With r2SCAN+rVV10, for the best-conducting or the mean polarisation, we obtain for GaHfNBr (space group Pmmn) an energy of the lowest plasmon for the best-conducting or the mean polarisation of 2.63 eV.

With r2SCAN, for the best-conducting or the mean polarisation, we obtain for Na7SrMgPd (space group P4mm) an energy of the lowest plasmon for the best-conducting or the mean polarisation of 6.41 eV.

Calculations on Nd3ON2 (space group Immm) with r2SCAN, for the best-conducting or the mean polarisation yield an energy of the lowest plasmon for the best-conducting or the mean polarisation of 1.95 eV.

Calculations on Sc2Zr3N4 (space group P-3m1) with r2SCAN, for the best-conducting or the mean polarisation (remark: above a zero of ε1 at 0.38 eV that is too damped to count) yield an energy of the lowest plasmon for the best-conducting or the mean polarisation of 14.71 eV.

With r2SCAN, for the best-conducting or the mean polarisation, we obtain for NbTeSe4 (space group P21/c) (wavelength: 633, thickness: 10) (remark: above a zero of ε1 at 1.74 eV that is too damped to count) an energy of the lowest plasmon for the best-conducting or the mean polarisation of 19.30 eV.

With r2SCAN, for the best-conducting or the mean polarisation, we obtain for Mg5Cd2Ga (space group I4/mcm) an energy of the lowest plasmon for the best-conducting or the mean polarisation of 11.67 eV.

With r2SCAN, for the best-conducting or the mean polarisation, we obtain for CuAl4 (space group Cmmm) an energy of the lowest plasmon for the best-conducting or the mean polarisation of 15.55 eV.

With r2SCAN, for the best-conducting or the mean polarisation, we obtain for 1T-tantalum(IV) sulfide (remark: above a zero of ε1 at 2.75 eV that is too damped to count) an energy of the lowest plasmon for the best-conducting or the mean polarisation of 21.87 eV.

With r2SCAN, for the best-conducting or the mean polarisation, we obtain for NaCaTa2O6 (space group Pmn21) an energy of the lowest plasmon for the best-conducting or the mean polarisation of 1.82 eV.

Calculations on PtTe5 (space group P21/m) (wavelength: 633, thickness: 10) with r2SCAN, for the best-conducting or the mean polarisation (remark: above a zero of ε1 at 4.92 eV that is too damped to count) yield an energy of the lowest plasmon for the best-conducting or the mean polarisation of 17.51 eV.

Calculations on Ba5C24F8 (space group P3) with r2SCAN, for the best-conducting or the mean polarisation (remark: above a zero of ε1 at 1.65 eV that is too damped to count) yield an energy of the lowest plasmon for the best-conducting or the mean polarisation of 20.21 eV.

Calculations on Sr2Te5Cl2 (space group P21/c) with r2SCAN, for the best-conducting or the mean polarisation (remark: above a zero of ε1 at 4.69 eV that is too damped to count) yield an energy of the lowest plasmon for the best-conducting or the mean polarisation of 12.54 eV.

Calculations on Na2NbN2 (space group R-3m) with r2SCAN+rVV10, for the best-conducting or the mean polarisation yield an energy of the lowest plasmon for the best-conducting or the mean polarisation of 1.45 eV.

With r2SCAN+rVV10, for the best-conducting or the mean polarisation, we obtain for rhodium dioxide (RhO2) (space group Pbcn) (remark: above a zero of ε1 at 0.28 eV that is too damped to count) an energy of the lowest plasmon for the best-conducting or the mean polarisation of 10.06 eV.

Calculations on La4Mg2N4S (space group P-3m1) with r2SCAN+rVV10, for the best-conducting or the mean polarisation yield an energy of the lowest plasmon for the best-conducting or the mean polarisation of 1.85 eV.

With r2SCAN+rVV10, for the best-conducting or the mean polarisation, we obtain for Sr2LaY2Se4I2 (space group I4mm) an energy of the lowest plasmon for the best-conducting or the mean polarisation of 1.89 eV.

Calculations on Sc3PS2 (space group Immm) with r2SCAN, for the best-conducting or the mean polarisation yield an energy of the lowest plasmon for the best-conducting or the mean polarisation of 1.95 eV.

Calculations on Hg7Se2 (space group P-4m2) with r2SCAN+rVV10, for the best-conducting or the mean polarisation (remark: above a zero of ε1 at 5.09 eV that is too damped to count) yield an energy of the lowest plasmon for the best-conducting or the mean polarisation of 10.16 eV.

Calculations on Al10Si2P7 (space group I-4m2) with r2SCAN, for the best-conducting or the mean polarisation (remark: above a zero of ε1 at 0.83 eV that is too damped to count) yield an energy of the lowest plasmon for the best-conducting or the mean polarisation of 16.93 eV.

With r2SCAN, for the best-conducting or the mean polarisation, we obtain for NiPt3Si4 (space group P21/m) (remark: above a zero of ε1 at 1.26 eV that is too damped to count) an energy of the lowest plasmon for the best-conducting or the mean polarisation of 20.77 eV.

With r2SCAN, for the best-conducting or the mean polarisation, we obtain for Ta5GaSn2 (space group I4/mcm) (remark: above a zero of ε1 at 0.98 eV that is too damped to count) an energy of the lowest plasmon for the best-conducting or the mean polarisation of 20.24 eV.

With r2SCAN+rVV10, for the best-conducting or the mean polarisation, we obtain for In4GeTe5 (space group I4/m) (remark: above a zero of ε1 at 1.55 eV that is too damped to count) an energy of the lowest plasmon for the best-conducting or the mean polarisation of 14.41 eV.

Calculations on KBa3Ca12Nb16O48 (space group Fm-3) (wavelength: 633, thickness: 10) with r2SCAN, for the best-conducting or the mean polarisation yield an energy of the lowest plasmon for the best-conducting or the mean polarisation of 2.08 eV.

Calculations on Ca5Mg12Al12 (space group I-43m) with r2SCAN, for the best-conducting or the mean polarisation (remark: above a zero of ε1 at 0.43 eV that is too damped to count) yield an energy of the lowest plasmon for the best-conducting or the mean polarisation of 12.56 eV.

With r2SCAN, for the best-conducting or the mean polarisation, we obtain for Sr2Nd4Y2Bi4O6Te (space group I4/mmm) an energy of the lowest plasmon for the best-conducting or the mean polarisation of 2.08 eV.

With r2SCAN, for the best-conducting or the mean polarisation, we obtain for Mo4C15O3N4Cl8 (space group Amm2) an energy of the lowest plasmon for the best-conducting or the mean polarisation of 2.28 eV.

Calculations on NiCu3Ga4Al4 (space group R-3m) with r2SCAN, for the best-conducting or the mean polarisation (remark: above a zero of ε1 at 2.27 eV that is too damped to count) yield an energy of the lowest plasmon for the best-conducting or the mean polarisation of 15.08 eV.

Calculations on AgZnSe2 (space group P-4m2) with r2SCAN, for the best-conducting or the mean polarisation yield an energy of the lowest plasmon for the best-conducting or the mean polarisation of 1.97 eV.

Calculations on Li7MgCu4Ge3Si (space group P-42m) with r2SCAN+rVV10, for the best-conducting or the mean polarisation yield an energy of the lowest plasmon for the best-conducting or the mean polarisation of 2.07 eV.

Calculations on Sc3Si5 (space group Fdd2) with r2SCAN, for the best-conducting or the mean polarisation (remark: above a zero of ε1 at 0.75 eV that is too damped to count) yield an energy of the lowest plasmon for the best-conducting or the mean polarisation of 17.24 eV.

With r2SCAN, for the best-conducting or the mean polarisation, we obtain for BaPd (space group P63/mmc) (remark: above a zero of ε1 at 1.30 eV that is too damped to count) an energy of the lowest plasmon for the best-conducting or the mean polarisation of 8.24 eV.

Calculations on Sr3FeVReO9 (space group P-3m1) with r2SCAN, for the best-conducting or the mean polarisation (remark: above a zero of ε1 at 1.21 eV that is too damped to count) yield an energy of the lowest plasmon for the best-conducting or the mean polarisation of 1.72 eV.